DFT results

compound, symmetry, case, functional, remark, result
Ge dangling bond (Ge_3≡Ge•) with added F near the HfO₂/Ge(001) interface, -, "depth 0.6 Å in the Ge, lower (001) face against HfO₂, interface 2", HSE06, "one site in one model; the site was built around H, so may be tight; a lower structure may be missing; the passivant also bonds to other atoms; not checked against measurements", "passivation energy relative to F₂ molecules (negative if exothermic) with the Fermi level at Ge midgap -3.69 eV; reaction energy for passivation by HF with release of 1/2 H₂ (EF at Ge mid-gap, negative = exothermic) -0.79 eV"
amorphous InGaO_x (In/Ga = 3/1), -, "O atom (neighbours In at 2.07 Å (which has 4 O), In at 2.15 Å (6 O), In at 2.20 Å (6 O); 2.83 Å from the defect) at an O vacancy (charge 0; the missing O was bonded to 2 In and 1 Ga; nearest metals Ga at 1.6 Å, In at 2.0 Å, In at 2.2 Å, Ga at 3.0 Å and In at 3.5 Å)", r²SCAN, not checked against measurements; a learned potential made the glass; with the core hole its sign may differ, initial-state O 1s core-level binding energy shift relative to the O average in the defect-free film 0.23 eV; defect-induced initial-state shift in the O 1s binding energy of the same atom 0.28 eV
gas-phase reaction W(CO)5(OH2) → W(CO)5 + H2O, -, -, a collision-limit estimate on ωB97M(2)//PBE0-D3(BJ), not checked against measurements, log10 of an upper bound on the high-pressure rate constant in s⁻¹ at 200 °C 6.4; log10 of an upper bound on the high-pressure rate constant in s⁻¹ at 300 °C 8.2; log10 of an upper bound on the high-pressure rate constant in s⁻¹ at 400 °C 9.4
formation of SiCl₃ and CHF₃ from SiHCl₃ and CF₃ via gas-phase abstraction, -, -, ωB97M-V//ωB97X-D3(BJ), this method missed its lab check on activation energies, activation enthalpy at 298 K relative to the separated reactants on the doublet surface 19.5 kJ mol⁻¹
amorphous fluorinated silicon oxide (SiOF) with 7 at.% fluorine (simulation cell Si₃₆F₈O₆₈), -, "one H2 molecule, single-cell bottleneck in a ring containing 12 silicon and 12 oxygen atoms, center-to-nearest-atom distance 2.5 Å in the pristine glass, closest approach 2.39 Å between H and O, evaluated at the transition state", r2SCAN+rVV10, the glass is a bond-switching model, q_Bader(molecule) 0.01 e; molecular bond length 0.743 Å; largest single-atom displacement of the glass network 0.18 Å; strain energy E_strain of the host glass 0.03 eV
a free-standing (001) film of 8 cation layers cut from tetragonal (P42/nmc) HfO2, -, "indexed on a 3.6 × 3.6 × 5.2 Å cell, with 2 H2O taken up on each face per 25 Å² cell", LDA on r2SCAN+rVV10 geometries, not checked against measurements; it may have no barrier to the lower form; only metastable, "energy above the monoclinic bulk (space group P21/c), with H₂O referenced to the free molecule at 0 K 56.2 meV per cation"
amorphous form of In₂O₃, -, "O atom (bonded to 3 In; 1.92 Å from the defect) at interstitial H (charge -1; as a hydroxyl; nearest metals In at 2.7 Å, In at 2.8 Å, In at 2.9 Å, In at 3.0 Å and In at 3.1 Å)", r²SCAN, "not checked against measurements; a learned potential made the glass; it may ionize in a larger cell; metals trap two of the electrons, and in HSE06 such forms are almost never as stable as charge +1; without the cell's charged background, about 0.2 eV higher per unit of positive charge; with the core hole its sign may differ", initial-state O 1s core-level binding energy shift relative to the O average in the defect-free film -0.24 eV; defect-induced initial-state shift in the O 1s binding energy of the same atom 0.16 eV
Ta₃Al₂C, P4₁32, r2SCAN-relaxed structure, PBEsol + Boltzmann transport with a constant relaxation time, the same calculation in r2SCAN missed its lab check on Hall coefficients for a constant mean free path, "ordinary RH at 295 K (low-field limit, negative if electron-like) -8.33 ×10⁻¹⁰ m³/C"
"aqueous GeH₃-SnH₃ + OH⁻ reaction (Ge–Sn cleavage, GeSn cluster model)", -, "1 M etchant, +3 explicit H2O, direct reaction, no adduct formed", LC-ωPBE-D3(BJ)/SMD//B3LYP-D4, this method missed its lab check, "Gibbs free energy of the reactant complex relative to the separated reactants at 25 °C 30.2 kJ mol⁻¹; ΔG‡ of the first step (concerted Ge–O formation and Ge–Sn cleavage) measured from the separated reactants at 25 °C 86.7 kJ mol⁻¹; Gibbs free energy of the intermediate (bond cleaved, new group on the central atom) relative to the separated reactants at 25 °C 75.7 kJ mol⁻¹; free energy of the hydrogen-transfer transition state TS2 with respect to the isolated reactants at 25 °C 112.4 kJ mol⁻¹; ΔG(separated reactants → product complex) at 25 °C 44.5 kJ mol⁻¹"
peroxo defect of charge +2 arising from hole self-trapping in noncrystalline In-Zn oxide (In:Zn molar ratio 5:1), -, "on atoms within a few Å of an O site at the top of the valence band, originally bonded to Zn at 1.94 Å, In at 2.08 Å, In at 2.11 Å, Zn at 2.18 Å, Fermi level at the conduction band minimum, against the perfect film", HSE06 (relaxed in HSE06), "a learned potential made the glass; not checked against measurements, and a related check on crystals missed; one site in one model", "E_form, charge state +2 1.96 eV"
wurtzite Al₀.₇₅Sc₀.₂₅N with 8.33% Y on the cation sublattice, -, "film orientation (0001), +3% biaxial strain, Al₃₂Sc₁₂Y₄N₄₈ simulation cell, one quasi-random structure", HSE06 on r2SCAN+rVV10 geometries, this method missed its lab check, calculated band gap Eg (counting any defect levels) 3.91 eV
elementary step MoO(CH₃)F₃* + * → MoOF₃* + CH₃* on Mo(110), -, -, r2SCAN+rVV10//rev-vdW-DF2, the same calculation in rev-vdW-DF2 missed its lab check, Ea from the adsorbed reactant 0.28 eV
ZnTe, F4̄3m, "coherent twin boundary with (111) as the twin plane, rotational twin, 3% compressive strain normal to the plane, including the work against the corresponding constant stress", r²SCAN, -, "expansion normal to the fault plane 0.025 Å; electron potential-energy step across the fault, towards the cation face -0.013 eV"
amorphous 1:2:1 indium-gallium-zinc oxide, -, "O atom (bonded to 3 Ga; 3.41 Å from the defect) at interstitial H (charge +1; as a hydroxyl; nearest metals Zn at 2.4 Å, In at 2.6 Å, In at 2.6 Å, Ga at 2.9 Å and Ga at 3.0 Å)", LAK on r2SCAN geometries, such values missed their lab check; a learned potential made the glass, C_Q (e²qQ/h) of ¹⁷O 5.20 MHz
the transition state of the gas-phase silylation Mo((CH3)3CN)2(N(CH3)2)2 + SiH4 → Mo((CH3)3CN)2(N(CH3)2)(SiH3) + HN(CH3)2, -, singlet path, ωB97X-D3(BJ), -, distance between the H and N atoms of the bond being made 1.14 Å; BO_Mayer(H–N) of the forming bond 0.58
CuAl2, I4/mcm, "Cl migration by the interstitial mechanism, at the highest saddle for diffusion in three dimensions, Cl next to 2 Al and 2 Cu, host Al displaced off the lattice sites", r²SCAN, -, Cl Bader charge -1.10 e; V_Bader(Cl) 17.8 Å3
the aqueous cleavage of the Ge-Ge bond of Ge(OH)3-GeH3 (a cluster model of germanium) by OH⁻, -, "3 further explicit waters, etchant at 1 mol/L, associative path", r2SCAN-D4/SMD//B3LYP-D4, this method missed its lab check, "Gibbs free energy of the reactant complex relative to the separated reactants at 25 °C 2.2 kJ mol⁻¹; relative Gibbs energy of TS1 (Ge-O formation, 25 °C, separated reactants taken as zero) 27.8 kJ mol⁻¹; ΔG of the first intermediate (adduct) vs. separated reactants at 25 °C 8.3 kJ mol⁻¹; ΔG‡ of TS2 (Ge–Ge scission, 25 °C) measured from the separated reactants 61.3 kJ mol⁻¹; relative free energy of the bond-cleaved second intermediate bearing a new group on its center (25 °C, sum of isolated reactants set to zero) 52.0 kJ mol⁻¹; ΔG(TS3, H transfer) vs. separated reactants at 25 °C 60.7 kJ mol⁻¹"
AuAl₂, Fm3̄m, "F at a vacancy trap on the Au sublattice, nearest neighbors of F: 2 Al", r²SCAN, "rough, from a coarse k-mesh", Ω_rel -0.3 Å3
chlorine incorporated in place of oxygen in an amorphous InGaZnO₄ network quenched at 3 kelvin per picosecond, -, "O site coordinated by two Zn (2.02, 2.10 Å) and two In (2.07, 2.12 Å) in the pristine host", HISS, "a learned potential made the glass; not checked against measurements; one site in one model; the ion has left its site, so it's more like an interstitial near a neutral vacancy; includes a lasting rearrangement of the glass", (-1/+1) level's depth below the conduction band minimum -0.56 eV
ZnS, F-43m, "slip by 1/6[11-2] on (111), in the glide set, beside an intrinsic fault, as in twinning", PBEsol on r2SCAN geometries, not checked against measurements, "unstable stacking-fault energy with the perfect crystal as zero, atoms relaxed only normal to the slip plane 812 mJ/m²; generalized stacking fault energy (GSFE) at the end of the slip path, referenced to the perfect crystal, relaxed only normal to the fault plane 11.7 mJ/m²"
gaseous TiCl2Br2, -, name: dibromodichlorotitanium, binary-encounter-Bethe (BEB) theory on Hartree-Fock orbitals with an ωB97M-V threshold, not checked against measurements; Hartree-Fock's electronic state may differ from DFT's, "rate coefficient for ionization by electron impact (Maxwell–Boltzmann distribution, k_BT_e = 2 eV) 2.5e-16 m³/s; rate coefficient for ionization by electron impact (Maxwell–Boltzmann distribution, k_BT_e = 3 eV) 2.7e-15 m³/s; rate coefficient for ionization by electron impact (Maxwell–Boltzmann distribution, k_BT_e = 5 eV) 2e-14 m³/s; rate coefficient for ionization by electron impact (Maxwell–Boltzmann distribution, k_BT_e = 10 eV) 1.1e-13 m³/s"
amorphous InZnO_x (In/Zn = 1/1), -, "O atom (bonded to 3 In; to 3 In and 1 Zn without the defect; 2.91 Å from the defect) at interstitial H (charge +1; as a hydroxyl; nearest metals In at 2.6 Å, In at 2.6 Å, In at 2.7 Å, In at 2.8 Å and In at 2.8 Å)", HSE06 on r2SCAN geometries, such values missed their lab check; a learned potential made the glass; includes a lasting rearrangement of the glass, C_Q (e²qQ/h) of ¹⁷O 5.41 MHz
RuAl, Pm3̄m, Ni-on-Al substitution, PBEsol + defect scattering theory, not checked against measurements, residual resistivity per atomic percent in the dilute limit 7.00 μΩ cm per at.%
[CeCl(H₂O)₇]²⁺(aq), -, "dodecahedral, doublet", ωB97M-V/SMD//B3LYP-D4 with 12 explicit outer waters, -, sum of IAO charges on the outer-shell water molecules 0.54 e
gas-phase dissociative electron attachment e⁻ + In(C5Me5) → In + C5Me5⁻, -, -, B2GP-PLYP-D3(BJ)//ωB97X-D3(BJ), not checked against measurements, reaction threshold energy from thermochemistry at 0 K 1.77 eV
ordered Si₀.₅Ge₀.₅, F4̄3m, "knocked-on germanium atom, [0.17 -1 0.01] recoil in a 144-atom cell at 0 K, 4-fold Si coordination, launched 48° from the vector to a bonded neighbour, initial line of flight passing 1.6 Å from the Si atom 4.3 Å ahead", RPBE molecular dynamics, not checked against measurements, threshold displacement energy for any permanent damage 15.0 eV
isolated slab with 8 metal-atom layers built from bulk ferroelectric Pca21 Hf₀.₅Zr₀.₅O₂ in the (111) orientation, -, "polar axis along c, alternating Hf and Zr planes, 4 H₂O adsorbed on each surface and 1 H⁺ transferred from the positive to the negative surface per 45 Å² cell", PBEsol on r2SCAN+rVV10 geometries, not checked against measurements, "γ_surf (mean of both faces, relative to the crystal and free H2O at 0 K) -0.40 J/m²; energy above the monoclinic bulk (space group P21/c), with H₂O referenced to the free molecule at 0 K -15.1 meV per cation; E_rel of the parent crystal (reference: bulk monoclinic P21/c) 55.2 meV per cation; total adsorption energy E_ads of H₂O per cell, referenced to the clean film (negative = exothermic) -10.403 eV"
"GaN(0001), with OH on three in four of the top Ga atoms and H2O on the rest, after adsorbing 1.9 HF per nm²", -, "removal of one surface atom as NH3(g), 1.05 nm² cell", HSE06//r2SCAN+rVV10, not checked against measurements; an upper bound; the polar slab has an unscreened field; the starting surface has a lower form, "energy cost of removal at the easiest site found, with any ligands abstracted from the surface 2.21 eV"
the gas-phase reaction Ge(OEt)4 + HF → GeF(OEt)3 + EtOH, -, -, transition-state theory on ωB97M-V//PBE0-D3(BJ), not checked against measurements; the barrier from the reactants' complex may be much higher, log10 of the pseudo-first-order rate constant in s⁻¹ at 100 Pa of co-reactant and 200 °C 0.2; log10 of the pseudo-first-order rate constant in s⁻¹ at 100 Pa of co-reactant and 300 °C 0.7; log10 of the pseudo-first-order rate constant in s⁻¹ at 100 Pa of co-reactant and 400 °C 1.0
"the aqueous cleavage of the Zn-O bond of Zn(OH)(H2O)2-OIn(OH)2(H2O) (a cluster model of an oxide of In, Ga, Zn or Sn, such as IGZO or ITO) by acid hydrolysis with H3O⁺", -, "3 further explicit waters, etchant at 1 mol/L, hydrolysis", PBE0-D3(BJ)/SMD//B3LYP-D4, "this method missed its lab check; includes the metal's uptake of water; the metal may hold too few waters; forms with a further bridge, which can be much lower, were left out", "Gibbs free energy of the reactant complex relative to the separated reactants at 25 °C -47.8 kJ mol⁻¹; ΔG‡ (Zn–O cleavage, 25 °C, vs. separated reactants) -21.0 kJ mol⁻¹; ΔG(separated reactants → product complex) at 25 °C -38.6 kJ mol⁻¹"
amorphous InGaO_x (In/Ga = 2/1), -, "O atom (neighbours Ga at 1.86 Å (which has 4 O), Ga at 1.91 Å (5 O), In at 2.32 Å (6 O); 2.77 Å from the defect) at an O vacancy (charge +1; the missing O was bonded to 2 In and 2 Ga; nearest metals Ga at 1.8 Å, Ga at 1.9 Å, In at 2.6 Å, In at 2.9 Å and Ga at 3.4 Å)", HSE06 on r2SCAN geometries, a learned potential made the glass; this form is never the stable one in HSE06, s-projected atomic spin population (PAW sphere) 0.004 electrons; p contribution to the atom's net spin in its projector augmented-wave (PAW) sphere 0.048 electrons
"barium-doped Hf₀.₅Zr₀.₅O₂ in the polar Pca2_1 phase, Ba on 6.25% of cation sites with compensating V_O on 3.12% of O sites", -, "film orientation (001), -2% biaxial strain, Hf₁₅Zr₁₅Ba₂O₆₂ simulation cell, one quasi-random structure", r2SCAN+rVV10, not checked against measurements, cell parameter a 5.191 Å; lattice constant b 4.934 Å; lattice constant c 5.190 Å